DFT results

ordered Mg0.4Zn0.6Se0.8Te0.2 in R3m, #160, -3.6% strain along [1-100], no Poisson relaxation
functional: PBEsol
strain energy per atom: 8.801 meV/atom
uniaxial tensile stress (negative in compression): -3.152 GPa

Al2 As3 B1 in P3m1, #156, +3% biaxial strain in (0001), no Poisson relaxation
functional: GLLB-SC
theoretical direct band gap: 0.445 eV

Hf1 O4 Zn2 in Imma, #74
functional: PBEsol
enthalpy of formation: -2.27 eV atom⁻¹

SrSiF6 in R-3
functional: r2SCAN
remark: without LO-TO splitting
highest Γ-point phonon frequency: 721 cm-1

Al1 Bi1 O3 in C2/m, #12, -1% biaxial strain parallel to (001)
functional: HSE06
atomic volume: 12.1 A^3/atom

ZrAlSe in P4/nmm
functional: PBEsol
atomic volume: 19.3 A^3/atom

Nb3MoRu2 in Cmmm, +1.5% biaxial strain in the (001) plane, other dimensions held
functional: SOGGA
theoretical E_gap: 0.00 eV

Nb3 Pd1 in Cmmm, #65
functional: LDA
average Fermi velocity: 4.658 10⁵ m/s
structural energy difference relative to the Pm-3n form: -7.63 meV/atom